Simulation summary

compound	system	method	remark	dopant or impurity segregation energy, bulk Mo substitutional site as zero (negative if trapped) [eV]
Zn at the Σ3 (111)[1-10] symmetric tilt grain boundary in bcc Mo	most stable interstitial site, one solute atom per 0.69 nm²	DFT (r2SCAN)	this method missed its lab check	-0.13